Calculated properties

DFT (LDA) predicts that Mo2SSe2Te (P3m1) (P3m1 order with 31% unlike pairs) has a calculated bandgap energy of 0.3 eV.
vdW-DF-C09 predicts that ordered Sn0.75Ge0.25O2 (Immm) ((100)-plane biaxial strain: +0.5%) has a m_h* (harmonic average over directions) of 1.405 m0.
DFT-PBE gives Hf4MoN5 (R-3m) (remark: doubtful: it includes the strain energy of another functional's geometry) a heat of formation of -1.4 eV atom⁻¹.
DFT (LDA) predicts that TiW2HfSi4 (Pm) (remark: doubtful: it includes the strain energy of another functional's geometry) has a heat of formation of -0.4 eV atom⁻¹.
DFT-PBEsol gives ZrMnIn2Te4 (I-42m) a density ρ of 6.240 g/cm3, an average nearest-neighbor distance of 2.878 Å, a unit cell dimension a of 8.318 Å, a lattice constant c of 6.816 Å and an avg. NN distance at the Zr site (4 neighbors) of 2.761 Å.
DFT-PBEsol gives MnFeNi2 (Pmmm) (+2% biaxial strain in the (100) plane) a DOS near E_F (about ±0.2 eV) of 0.871 states/eV per atom, a spin polarisation near the Fermi level of -48.47 % and a largest on-site spin moment of 3.308 μB.
DFT-HSE06 predicts that α-MgH2 has a calculated bandgap energy of 4.8 eV.
GFN1-xTB (tight binding) predicts that Sn (P6_3/mmc) has a lowest optical phonon frequency at Γ (imaginary shown as negative) of 24.41 1/cm.